Computed values

Within r²SCAN ΔSCF on HSE06 geometries, a Hf atom (bonded to 6 O at 1.94 to 2.54 Å and 1 H at 2.10 Å; bonded to the added H; 1.3 Å into the orthorhombic Hf0.5Zr0.5O2 from the interface) at an O vacancy with added H (charge -1; 0.3 Å into the amorphous SiO2 from the interface) in a stack of orthorhombic Hf0.5Zr0.5O2(100) on amorphous SiO2 (remark: atoms' shifts narrowly missed their lab check; one small model of the interface; the alloy is an ordered stand-in; atoms move off their sites; the frozen core made Hf's shifts 21% too large in test molecules) is found to have a ΔBE Hf 4f vs. the mean reference line in pristine orthorhombic Hf0.5Zr0.5O2 of -0.75 eV. Within HSE06 ΔSCF, a Hf atom (bonded to 6 O at 2.02 to 2.81 Å; 3.1 Å from the defect's centre; 1.1 Å into the monoclinic HfO2 from the interface) at an O vacancy (charge -2; 3.4 Å into the monoclinic HfO2 from the interface) in a stack of amorphous SiO2 with a monoclinic HfO2(001) overlayer (remark: atoms' shifts narrowly missed their lab check; one small model of the interface; the frozen core made Hf's shifts 21% too large in test molecules) is found to have a Hf 4f core-level shift (CLS) referenced to the mean binding energy within the m-HfO2 in the absence of the defect of -1.52 eV.